DFT results

LaNi3Ga2 (space group P6/mmm) was studied in r²SCAN, where its interband ε2 (0.5 eV) equals 43, its interband ε2 (0.75 eV) equals 30, its interband ε2 (1 eV) equals 37, its interband ε2 (1.25 eV) equals 23, its interband ε2 (1.5 eV) equals 20 and its interband ε2 (2 eV) equals 12. The 119Sn Mössbauer spectrum of RbSn2Cl5 (space group I4/mcm) was studied in r2SCAN+rVV10, where its isomer shift against CaSnO3 or SnO2 (Sn) equals 4.01 mm/s, its quadrupole splitting (Sn) equals -1.29 mm/s, its field gradient Vzz (Sn) equals 14.3 ×10²¹ V/m² and its field gradient's asymmetry (Sn) equals 0.76. SnGeTe3 (space group P-31m) was studied in r2SCAN+rVV10, where its states at the Fermi level per eV per atom of its element (Sn 5s) equals 0.46, its states at the Fermi level per eV per atom of its element (Sn 5p) equals 0.067, its states at the Fermi level per eV per atom of its element (Ge 4s) equals 0.008, its states at the Fermi level per eV per atom of its element (Ge 4p) equals 0.039, its states at the Fermi level per eV per atom of its element (Te 5s) equals 0.007 and its states at the Fermi level per eV per atom of its element (Te 5p) equals 0.50. Within r²SCAN, Hf3VP4 (space group P3m1) is found to have an electrons per atom (filled shells, Hf 5d) of 3.1, an electrons per atom (filled shells, V 3d) of 3.9, a band centre from the Fermi level (filled shells, V 3d) of -2.23 eV, an electrons per atom (filled shells, P 3p) of 3.8 and a band centre from the Fermi level (filled shells, P 3p) of -4.16 eV. Within r²SCAN, Cu2NiS4 (space group Imma) is found to have a volume of 16.0 Å³ per atom. BaNi3As3 (space group Pm-3n) was studied in r²SCAN, where its volume equals 19.6 Å³ per atom. Within r2SCAN+U, SrCeEuNbO6 (space group P-1) is found to have an electrons per atom (filled shells, Ce 5d) of 1.2, a band centre from the valence band top (filled shells, Ce 5d) of -5.62 eV, an electrons per atom (filled shells, Ce 4f) of 1.2, a band centre from the valence band top (filled shells, Ce 4f) of -0.90 eV, an electrons per atom (filled shells, Eu 5d) of 0.8 and a band centre from the valence band top (filled shells, Eu 5d) of -5.34 eV. Within r2SCAN+rVV10, BaTeSe2 (space group P2/m) is found to have an energy above hull of 95 meV/atom, a cohesive energy of 3.68 eV/atom, a density of 5.81 g/cm³ and a formation energy with spin-orbit coupling of -1.148 eV/atom. Cs2U3S8 (space group C2/m) was studied in r2SCAN+rVV10, where its band centre from the valence band top (filled shells, S 3p) equals -2.61 eV. C18H14Br4N2O6 (space group P-1) was studied in r2SCAN+rVV10, where its electron mass (at 5° from a) equals 29 m_e and its electron mass (at 6° from c) equals 42 m_e. Within r²SCAN, ScZr5Au6 (space group Cm) is found to have an electrons per atom (filled shells, Sc 3d) of 1.9, a band centre from the Fermi level (filled shells, Sc 3d) of -2.68 eV, an electrons per atom (filled shells, Zr 4d) of 3.1, a band centre from the Fermi level (filled shells, Zr 4d) of -2.15 eV, an electrons per atom (filled shells, Au 5d) of 9.5 and a band centre from the Fermi level (filled shells, Au 5d) of -5.32 eV. Within r2SCAN+rVV10, ordered BaTe0.5S0.5 (space group P4/mmm) is found to have an electron mass (in the ab plane) of 0.31 m_e and an electron mass (along c) of 0.95 m_e. Within r2SCAN+rVV10, Tl2CeAs2O6 (space group C2/m) is found to have a field gradient Vzz (Tl) of -10.6 ×10²¹ V/m², a field gradient's asymmetry (Tl) of 0.60, a field gradient Vzz (Ce) of 15.4 ×10²¹ V/m², a field gradient's asymmetry (Ce) of 0.14, a field gradient Vzz (As) of -22.5 ×10²¹ V/m² and a field gradient's asymmetry (As) of 0.12. Within r2SCAN+rVV10, Li2CeThTe4 (space group P2/m) is found to have a volume of 29.9 Å³ per atom. La2V2N5 (space group C2/m) was studied in r²SCAN, where its mean Bader basin volume (La) equals 18.7 Å³, its mean Bader basin volume (V) equals 7.8 Å³ and its mean Bader basin volume (N) equals 13.6 Å³. Within r²SCAN, Na2AgMgF6 (space group P2_1/c) is found to have a largest spin moment within a sphere of 0.59 μB and a best other order less best altermagnet of -1.2 meV per magnetic atom. Mo4Co3 (space group P6/mmm) was studied in r²SCAN, where its net magnetic moment equals 0.69 μB per atom. Ca2InSnN (space group P4/mmm) was studied in r²SCAN, where its plasma frequency equals 3.77 eV, its rms Fermi velocity equals 6.29 ×10⁵ m/s, its resistivity times mean free path equals 24.4 ×10⁻¹⁶ Ω m², its lowest plasma frequency equals 3.56 eV, its highest plasma frequency equals 4.15 eV and its resistivity times mean free path along best axis equals 20.4 ×10⁻¹⁶ Ω m². Rb2NiPdCl6 (space group Fm-3m) was studied in HSE06, where its calculated least direct gap equals 2.20 eV. YSc2Mg2 (space group Cmcm) was studied in r²SCAN, where its elastic constant (C11) equals 61.8 GPa, its elastic constant (C12) equals 45.2 GPa, its elastic constant (C13) equals 40.7 GPa, its elastic constant (C22) equals 89.3 GPa, its elastic constant (C23) equals 9.0 GPa and its elastic constant (C33) equals 91.8 GPa. Within r²SCAN, Ti2CO (space group I4_1/amd) is found to have a bulk modulus of 239 GPa. Within r²SCAN, ZrPd2Pt (space group Cmcm) is found to have a colour CIELAB (L*) of 81, a colour CIELAB (a*) of -5, a colour CIELAB (b*) of 1 and a colour CIELAB (C*) of 5. Fe5Co3 (space group P2/m) was studied in r²SCAN, where its plasma frequency equals 6.60 eV, its rms Fermi velocity equals 7.27 ×10⁵ m/s, its resistivity times mean free path equals 10.0 ×10⁻¹⁶ Ω m², its lowest plasma frequency equals 6.54 eV, its highest plasma frequency equals 6.67 eV and its resistivity times mean free path along best axis equals 9.63 ×10⁻¹⁶ Ω m². Within r²SCAN, RhPt4 (space group R-3m) is found to have a sizes of spin moments (with spin-orbit coupling, Rh) of 0.95 μB. ScZn2Ge (space group P4/mmm) was studied in r²SCAN, where its unscreened plasma energy of free electrons equals 6.05 eV, its least unscreened plasma energy over polarisations equals 5.52 eV, its lowest plasmon equals 14.97 eV, its plasmonic quality −ε1/ε2 at 633 nm equals 0.10, its sunlight absorbed by an opaque piece equals 36 % and its daylight through a 10 nm film equals 13 %. Within r²SCAN, Rb2EuP2O7 (space group C2/c) is found to have a magnetisation of 0.42 T. Ba3MnNpS6 (space group R-3c) was studied in r2SCAN+rVV10, where its formation energy equals -2.10 eV per atom. SrMnGe (space group P4/nmm) was studied in r2SCAN+rVV10, where its elastic constant (C11) equals 114 GPa, its elastic constant (C12) equals 9.1 GPa, its elastic constant (C13) equals 32.7 GPa, its elastic constant (C33) equals 68.8 GPa, its elastic constant (C44) equals 37.3 GPa and its elastic constant (C66) equals 43.7 GPa. Within r2SCAN+rVV10 shifted to the HSE06 gap, Rb4Tb3NpS8 (space group R-3m) is found to have a refractive index at long wavelengths of 2.19, an electronic permittivity of 4.80, a refractive index at 589 nm of 2.40, a birefringence at long wavelengths of 0.179, a birefringence at 589 nm of 0.370 and an onset of direct absorption at 1 per μm of 1.88 eV. V2Ni9Zn (space group P4/mmm) was studied in r²SCAN, where its quadrupole coupling size (Zn) equals 1.88 MHz and its highest NQR line (Zn) equals 0.565 MHz. Within r2SCAN + spin-orbit coupling, CrMnRuSi (space group F-43m) is found to have a spin magnetisation of 0.23 T. YMg4In2 (space group P4_2/mnm) was studied in r²SCAN (remark: elastically unstable), where its elastic constant (C11) equals 42.9 GPa, its elastic constant (C12) equals 59.5 GPa, its elastic constant (C13) equals 38.7 GPa, its elastic constant (C33) equals 89.3 GPa, its elastic constant (C44) equals 30.6 GPa and its elastic constant (C66) equals 24.7 GPa.